First-principles data

[DFT-PBE] ZnMgO2 in No. 166, +2.25% biaxial strain in the (0001) plane, other dimensions held: mean electron effective mass = 0.25 m_e
[GLLB-SC] TiMoN2F4 in Amm2 (remark: doubtful): mean electron effective mass = 0.85 m_e
[rVV10] trigonal Se in P3121, +2% biaxial strain in the (0001) plane: mean electron effective mass = 0.16 m_e
[DFT-PBEsol] Al2Sc3N5 in No. 12: mean electron effective mass = 0.30 m_e
[DFT-PBE] KLaSn2O6 in P4/mmm, +2% biaxial strain in the (110) plane, other dimensions held: mean electron effective mass = 0.17 m_e
[DFT (r2SCAN)] ZrHfGe2O8 in No. 3: mean electron effective mass = 0.68 m_e
[DFT-PBEsol] NbBiBa2O6 in No. 25 (remark: doubtful): mean electron effective mass = 1.55 m_e
[DFT (r2SCAN)] AlGaCu2O4 in No. 164: mean electron effective mass = 0.54 m_e
[DFT (r2SCAN)] Al5GaP3As3 in No. 156, +2% biaxial strain in the (0001) plane: mean electron effective mass = 0.18 m_e
[vdW-DF-C09] NaBaZrBiO6 in F-43m, +0.5% biaxial strain in the (001) plane (remark: doubtful): mean electron effective mass = 0.33 m_e
[DFT-PBE] wurtzite cadmium monosulfide: mean electron effective mass = 0.12 m_e; vs experiment: electron mass = 0.21 m_e (wurtzite, 300 K)
[DFT-PBE] TiZnCSe in No. 160: mean electron effective mass = 0.88 m_e
[GLLB-SC] Sn4S5Se3 in No. 156, +1% biaxial strain in the (0001) plane: mean electron effective mass = 0.36 m_e
[DFT-PBEsol] vacancy-ordered double perovskite cesium hexachloroplatinate(IV), +0.75% biaxial strain in the (001) plane: mean electron effective mass = 0.84 m_e
[WC] chalcopyrite-type zinc germanium diphosphide (remark: doubtful): mean electron effective mass = 0.72 m_e
[DFT-PBEsol] cubic strontium nickel tungstate in No. 225, -0.8% biaxial strain in the (111) plane (remark: doubtful): mean electron effective mass = 0.65 m_e
[PBE+D4] BiAu2SbS4 in No. 9 (remark: doubtful): mean electron effective mass = 0.59 m_e
[DFT-PBEsol] Bi2Mg2Sr in No. 164: mean electron effective mass = 0.04 m_e
[LAK] SbNb2VO10 in No. 6: mean electron effective mass = 1.32 m_e
[r²SCAN+D4] Al2PAs in No. 160, -1.5% uniaxial strain along [0001]: mean electron effective mass = 0.32 m_e
[DFT (LDA)] AlBN2 in No. 8, at 12 GPa: mean electron effective mass = 1.10 m_e
[vdW-DF2] GaBiO3 in No. 194: mean electron effective mass = 0.34 m_e
[SCAN] Cu2PbO2 in C2/c: mean electron effective mass = 0.41 m_e
[revPBE] Al2TlKF8 in No. 65: mean electron effective mass = 0.77 m_e